Calculated properties

C2 Ta1 Zr1(11-20) (space group R-3m, rhombohedral), 6.4 Å thick | GGA-PBEsol | work function: 3.74 eV
Mg3Sn (space group Pm-3m), (111) surface, 12.8 Å film | GGA-PBEsol | work function: 3.65 eV
bismuth arsenide(100) (space group C2/m, monoclinic), 7.2 Å thick | vdW-DF-cx | work function: 4.29 eV
Al1 Au2, slab cut parallel to the (001) plane, ca. 9 Å thick | GGA-PBE | work function: 4.72 eV